Calculated properties

Compound; Symmetry; Method; Result
monoclinic FeO5PV; C2/c; r2SCAN+U; "D_calc 4.04 g/cm³; decomposition energy (negative if stable) 3 meV atom⁻¹"
Yb2NiCu; Amm2; PBEsol, quasi-harmonic to first order; "mean linear thermal expansivity at room temperature calculated with the PBEsol functional 12.4 ppm/°C; DFT-PBEsol average linear TEC in the range 300–1000 K 13.1 ppm/°C; average Grüneisen parameter at room temperature (PBEsol) 1.03"
Ca2LaTi2N5; I4/mmm; DFT-r2SCAN; "D_calc 4.41 g/cm³; atomisation energy per atom 5.75 eV/atom"
hexagonal Al3FeO12Sc4; P-6m2; r2SCAN+U; heat of formation -3.43 eV/atom
tetragonal AgBr6Cs2Ga; P4/mmm; HSEsol; total magnetic moment per atom 0.00 μB per atom
tetragonal CoCrLiO4; P4_1; DFT-r2SCAN; heat of formation -1.92 eV/atom
monoclinic MgNi11; C2/m; DFT-r2SCAN; total magnetic moment per atom 0.59 μB per atom
trigonal SSeV; P3m1; DFT-r2SCAN; "D_calc 4.47 g/cm³; decomposition energy (negative if stable) 44 meV atom⁻¹; atomisation energy per atom 4.32 eV/atom; Fermi-level density of states 0.29 per eV per atom"